Computed values

compound	space group	method	formation energy [eV/atom]
Nb2WSi3Ge3	C2	DFT-r2SCAN	-0.27
Zr5RuCo4	P4/mmm	MACE-MPA-0 (machine-learned potential)	-0.35